Calculated properties

Calculations on the reaction Hf(NMe2)4 → C8H23HfN4* + H* (by C-H scission; Hf(NMe2)4 = tetrakis(dimethylamido)hafnium) at a full inhibitor layer of 2,2,6,6-tetramethyl-3,5-heptanedione (enol) (bound by Hthd → C11H19O2* + ½ H2; 1.9 per nm²), less one molecule per cell, on clean (0001) facet of Ru (surface cell area 1.57 nm², p = 10 Pa) with transition-state theory on rev-vdW-DF2//r2SCAN+rVV10 (remark: not checked against measurements; with estimated vibrations) yield an Arrhenius activation energy Ea with the adsorbed state as initial state, T = 250 °C of 0.35 eV, a log10 of the rate constant from the adsorbed state in s⁻¹ at 250 °C of 9.7, a base-10 logarithm of the reverse rate coefficient in s⁻¹ at 250 °C of 9.2 and a log10 of the probability of reaction per gas-surface collision at 250 °C of -4.2.
With DFT (PBEsol), we obtain for the ledge along [011] on the (100)-oriented surface of aluminium [Fm-3m, cubic] (unreconstructed, monatomic step, from vicinal (5 -1 1), terrace width 7.1 Å) a relaxation-induced lowering of the step energy E_step per repeat unit along the edge of 22 meV, an additional missing neighbours per period along the step compared with the terraces (within 3.41 Å) of 1, a period along the step edge of 2.84 Å and a step height of 2.01 Å.